Calculated properties

Ga2 Ge1 Rh2 in P-3m1, no. 164; DFT-r2SCAN; formation energy from the elements: -0.5 eV/atom
Fe1 Si1 Ti1(010) surface in Pnma, no. 62, thickness t = 3.9 Å; MACE-MPA-0 (machine-learned potential); surface energy γ: 2.4 J m-2
4Hc-TaSe2, tantalum-site hafnium (site 1 of 2), 1 out of 16; r²SCAN+D3(BJ) (remark: doubtful: the cells may differ in a second way, such as a distortion that only some of them made, so their differences needn't come from the stated change); lattice volume change on a per-atom basis: 1.058 %
La2AsSe in P4/mmm; OFR2; DOS near EF (about ±0.2 eV): 0.406 states/eV per atom; mean carrier speed at the Fermi energy: 6.265 10⁵ m/s
Ba1 Pt2 Sb2(110) surface in C2/m, no. 12, thickness t = 19.1 Å; DFT-r2SCAN; surface energy γ: 0.6 J m-2
MgZnSe2 in Pmn21, (100) surface, 4.1 Å film; DFT (LDA) (remark: doubtful: it includes the strain energy of another functional's geometry); surface energy γ: 0.4 J m-2
MgY3Sc3Se8 in R-3m, neutral Se vacancy (6-fold site), 30-atom cell; DFT-r2SCAN; mean outward relaxation of the nearest neighbours around the defect: -0.011 angstrom; maximum displacement of a host atom from its unrelaxed position: 0.086 angstrom
PtAg3 in C2/m, (010) surface, 7.1 Å film; BEEF-vdW; DOS near EF (about ±0.2 eV): 0.273 states/eV per atom
Mg3Zn2In in P4/mmm, (110) surface, 9.2 Å film; HISS; computed energy band gap: 0.0 eV
MgV4S8 in F-43m, Te substituting for S (4-fold site), 1 in 32; DFT-PBEsol; total magnetization of the cell: 22.06 Bohr magnetons; maximum spin magnetic moment on a single atom: 1.268 Bohr magnetons
Ga1 In1 S1 Se1, gallium-site silicon in a sheet, 1 out of 9; DFT-PBEsol (remark: doubtful); total magnetization of the cell: 0.500 Bohr magnetons; maximum spin magnetic moment on a single atom: 0.032 Bohr magnetons
La2 Sc1, film, in (110) orientation,, ~10 Å thick, outermost La replaced by Ag; HISS; DOS near EF (about ±0.2 eV): 0.919 states/eV per atom